Calculated properties

compound	case	functional	remark	result
a free-standing (001) film of 6 cation layers cut from antipolar orthorhombic (Pbca) ZrO2	indexed on a 10.1 × 5.3 × 5.1 Å cell, bare, doped with 2 Y for Zr and 1 O vacancy per 53 Å² cell, dopants in the second cation layer	r2SCAN+rVV10	not checked against measurements; the k-mesh can miss a band edge	depth of the valence band maximum below the vacuum level of the face near the dopants 7.80 eV; ionization energy at the surface far from the dopants 6.70 eV; electron affinity χ on the dopant side 4.21 eV; depth of the conduction band minimum below the vacuum level of the far face 3.12 eV; calculated band gap Eg (counting any surface states) 3.59 eV
Ni(dmap)2 adsorbed on Ni/Si-terminated NiSi(111) precovered with 5.2 Cl per nm²	1.54 nm² cell, dmap: 1-dimethylamino-2-propoxide	rev-vdW-DF2	the layer rearranges into a higher form than its reference, and a lower one may exist; the search may have missed a lower arrangement of the layer	longest C-N bond length in the adsorbate 1.48 Å; Ni-O bond length of the adsorbed species 2.08 Å
amorphous mixed oxide of indium, gallium and zinc in the atomic proportions 1:2:1	Ga atom (bonded to 4 O; 3.55 Å from the defect) at interstitial H (charge -1; as a hydroxyl; nearest metals Ga at 2.4 Å, Zn at 2.6 Å, In at 3.0 Å, Ga at 3.1 Å and Ga at 3.5 Å)	LAK on r2SCAN geometries	such values missed their lab check; a learned potential made the glass; it may ionize in a larger cell; metals trap two of the electrons, and in HSE06 such forms are almost never as stable as charge +1; the sign means little, as η is near 1	⁷¹Ga C_Q 11.7 MHz
IrF₆ adsorbed on the Ir(100) surface	-	r2SCAN+rVV10//rev-vdW-DF2	the same calculation in rev-vdW-DF2 missed its lab check on binding energies	adsorption free energy in the harmonic approximation at 200 °C and 10 Pa -1.64 eV; adsorption free energy in the harmonic approximation at 300 °C and 10 Pa -1.39 eV; adsorption free energy in the harmonic approximation at 400 °C and 10 Pa -1.15 eV
Ni on Si's site near the interface of pseudomorphic Si0.75Ge0.25 on Si(001)	interface 1, 2.1 Å into Si₀.₇₅Ge₀.₂₅, 4×Si coordination	HSE	one site in one model	vertical transition level relative to the valence band maximum of Si₀.₇₅Ge₀.₂₅, q = 0 → -1 0.57 eV; Franck-Condon shift in the final state of the 0 → -1 charge transition 0.16 eV; vertical transition level relative to the valence band maximum of Si₀.₇₅Ge₀.₂₅, q = -1 → 0 0.23 eV; Franck-Condon shift in the final state of the -1 → 0 charge transition 0.17 eV; mass-weighted displacement ΔQ between charge states 0 and -1 2.8 amu^½ Å
non-crystalline Ga-Zn oxide of metal composition Ga:Zn = 5:1	Ga atom (bonded to 4 O; 2.85 Å from the defect) at interstitial H (charge -1; as H on metal; nearest metals Zn at 1.6 Å, Ga at 1.8 Å, Ga at 2.7 Å, Ga at 2.8 Å and Ga at 2.8 Å)	r²SCAN	such values missed their lab check; a learned potential made the glass; usually not the lowest form at this charge	⁷¹Ga C_Q 24.7 MHz; quadrupolar asymmetry 0.35
bixbyite Y₂O₃	copper dopant on an yttrium site, charge +2, spin 1, on the Y site with 6 O at a mean 2.28 Å, about C1 symmetry, nucleus: Cu with 4 O at 1.85 to 1.90 Å, part of the defect, 3.05 Å from the atom with the most spin	HSE	a lower, rearranged state exists	∫(ρ↑ − ρ↓) dV over the atom's Voronoi cell -0.003 electrons; Np↑ − Np↓ in the atom's PAW sphere -0.001 electrons; Nd↑ − Nd↓ in the atom's PAW sphere 0.002 electrons
freestanding (001)-oriented monoclinic ZrO₂ (P21/c) thin film with a thickness of 6 cation layers	2×1 cell, bare, doped with 1 N for O and 1 F for O per 54 Å² cell, dopants in the outermost cation layer	r2SCAN+rVV10	not checked against measurements; the k-mesh can miss a band edge	depth of the valence band maximum below the vacuum level of the face near the dopants 7.56 eV; ionization energy at the surface far from the dopants 7.85 eV; electron affinity χ on the dopant side 3.55 eV; depth of the conduction band minimum below the vacuum level of the far face 3.84 eV; calculated band gap Eg (counting any surface states) 4.01 eV